* Mg2Hg2TeSe3 [No. 5]: r2SCAN+rVV10 volume 28.9 Å³ per atom
* Ca3MgSnTe5 [No. 156]: r2SCAN meta-GGA volume 31.4 Å³ per atom
* HfTa2C3 [No. 129]: r2SCAN meta-GGA volume 11.5 Å³ per atom
* layered perovskite Ca3Ti2O7: r2SCAN meta-GGA volume 11.9 Å³ per atom
* Ni6GaO8 [No. 225]: r2SCAN meta-GGA volume 11.2 Å³ per atom
* Cu7NiO4 [No. 166]: r2SCAN meta-GGA volume 12.5 Å³ per atom
* AgZnSiO2(BO3) [P65]: r2SCAN meta-GGA volume 17.1 Å³ per atom
* BiP7 [P213]: r2SCAN meta-GGA volume 29.2 Å³ per atom
* Sm2CdPdO6 [No. 14]: r2SCAN meta-GGA volume 12.9 Å³ per atom
* Ra4HfZr2TaO12 [No. 123]: r2SCAN meta-GGA volume 14.9 Å³ per atom
* La3BC2N [No. 63]: r2SCAN meta-GGA volume 17.8 Å³ per atom
* Hf3NiPt2Sn3 [Imm2]: r2SCAN meta-GGA volume 20.5 Å³ per atom
* rock-salt calcium monoselenide [No. 225]: r2SCAN meta-GGA volume 26.1 Å³ per atom
* LuTa4Re3Os2 [No. 123]: r2SCAN meta-GGA volume 16.6 Å³ per atom
* Pb3Zr2TiO9 [No. 156]: r2SCAN+rVV10 volume 13.8 Å³ per atom
* NaBaMnAlS4 [No. 82]: HSE06 hybrid DFT volume 24.0 Å³ per atom
* VMo [Pm-3m]: DFT (PBEsol) volume 14.0 Å³ per atom
* K3ScAs2 [Ibam]: r2SCAN meta-GGA volume 33.9 Å³ per atom
* Dy4O5S [No. 164]: r2SCAN meta-GGA volume 14.8 Å³ per atom
* Na2SrGeSb2(PO4)6 [No. 146]: r2SCAN meta-GGA volume 12.8 Å³ per atom
* PbCd4Al12S21 [No. 42]: r2SCAN+rVV10 volume 22.5 Å³ per atom
* Al35N36H3 [P3m1]: r2SCAN meta-GGA volume 10.2 Å³ per atom
* K4Cu2Te2S [C2/c]: r2SCANh volume 35.0 Å³ per atom
* Cs2SrTi2O6 [No. 139]: r2SCAN meta-GGA volume 16.7 Å³ per atom